First-principles data

compound & space group & case & theory & remark & softest optical mode frequency at q = 0 (negative if unstable) [cm⁻¹] \\
\hline
ZrSiO$_{4}$ & F$\bar{4}$3m & -1.5% biaxial strain parallel to (110) & SevenNet-0 (machine-learned potential) & - & -46.75 \\
B$_{2}$NP & R3m & +1.6% biaxial strain parallel to (11$\bar{2}$0) & PET-MAD-S 1.6 (machine-learned potential) & - & 311.7 \\
TiSnS$_{4}$ & P$\bar{3}$m1 & +1.2% biaxial strain parallel to (0001) & PBE+D3(BJ) & - & 35.04 \\
HfZr$_{3}$O$_{8}$ & I$\bar{4}$2m & at 3 GPa & PBEsol & - & 96.39 \\
Al$_{5}$InN$_{6}$ & P31m & under biaxial strain of +3% in the (0001) plane, other dimensions fixed & PBE & - & 167.2 \\
cubic BaZrO$_{3}$ & - & - & PBE & - & 99.12 \\
Al$_{2}$AsSb & P$\bar{4}$m2 & - & SevenNet-l3i5 (machine-learned potential) & - & 83.11 \\
AgInV$_{2}$O$_{6}$ & P4/mmm & - & PET-OMat-S (machine-learned potential) & - & -167.3 \\
FeBr$_{2}$ & - & sheet, in the CuBr$_{2}$ lattice & PET-OMat-S (machine-learned potential) & - & -57.87 \\
2H-SiGe & - & +1.2% biaxial strain parallel to (0001) & MACE-MPA-0 (machine-learned potential) & - & 91.91 \\
KCdSb & P4/nmm & - & r2SCAN & - & 26.31 \\
Hf$_{2}$Zr$_{3}$S$_{10}$ & - & sheet & r2SCAN & - & 28.34 \\
GaBPSb & P3m1 & - & PET-MAD-S 1.6 (machine-learned potential) & - & 84.41 \\
TiGeSi2O8 & P3m1 & - & MACE-MPA-0 (machine-learned potential) & - & -178.8 \\
Ba$_{2}$AlNbO$_{6}$ & P4/mmm & - & MACE-MPA-0 (machine-learned potential) & - & 61.05 \\
TaNiAl & Cmmm & - & MACE-MPA-0 (machine-learned potential) & doubtful: it relaxed to a cell whose proportions differ from the given one's by over 8% & 88.55 \\
SrZrN2 & R-3m & -1.6% biaxial strain in the (0001) plane & PET-MAD-S 1.6 (machine-learned potential) & - & 113.7 \\
AgAuTe & Cmcm & - & PBE & - & 19.68 \\
TiNbSi$_{2}$ & Pmmm & - & LDA & - & -74.26 \\
Cu2AuAl & Fm-3m & - & PBE & - & 143.0 \\
zinc-blende HgSe & - & -1.2% biaxial strain parallel to (111) & LDA & - & 140.3 \\
AgSbSeTe & P3m1 & -1% biaxial strain parallel to (0001) & PBE & - & 45.34 \\
CoCuIn$_{3}$ & P3m1 & - & PET-OMat-S (machine-learned potential) & - & 93.37 \\
CuAu-I-type Ga$_{2}$AsSb & - & - & PBEsol & - & 58.58 \\